DFT results

1. Sn$_3$Sb in C222: r2SCAN+rVV10 permittivity at 633 nm (ε1) -34, permittivity at 633 nm (ε2) 24
2. Pd$_5$Cu$_5$B$_2$ in F$\bar{4}$3m: r2SCAN permittivity at 633 nm (ε1) -8.3, permittivity at 633 nm (ε2) 21
3. IrAu4Zn5 in P4/mmm: r2SCAN permittivity at 633 nm (ε1) -15, permittivity at 633 nm (ε2) 11
4. BaIr$_{12}$B$_6$ in R$\bar{3}$m: r2SCAN permittivity at 633 nm (ε1) 2.1, permittivity at 633 nm (ε2) 25
5. ScIrBi in F$\bar{4}$3m: r2SCAN permittivity at 633 nm (ε1) 14, permittivity at 633 nm (ε2) 5.2
6. Y$_2$Pd$_6$P$_3$ in P$\bar{6}$2m: r2SCAN permittivity at 633 nm (ε1) -0.49, permittivity at 633 nm (ε2) 18
7. Y2RuZn3 in R-3m: r2SCAN permittivity at 633 nm (ε1) -1.8, permittivity at 633 nm (ε2) 20
8. Ni$_3$CuGe$_2$ in Imma: r2SCAN permittivity at 633 nm (ε1) -2.4, permittivity at 633 nm (ε2) 16